1. bare TiN(100), Se atom (bonded to 2 H, and to Ti of the surface) of intact adsorbed H2Se, coverage 0.86 per nm²: r2SCAN ΔSCF on r2SCAN+rVV10 geometries (remark: not checked against measurements) Se 3d5/2 BE shift from Se with 2 bonded H neighbors in H2Se vapor (WF of the adsorbate-free surface added) -2.85 eV, selenium 3d5/2 chemical shift (initial-state part, relative to selenium bonded to 2 H in H2Se vapour, after adding the work function of the surface without adsorbates) 0.69 eV, final-state (FS) term of the Se 3d5/2 CLS (ref. Se bound to 2 H in H2Se gas, adsorbate-free surface WF added) -3.54 eV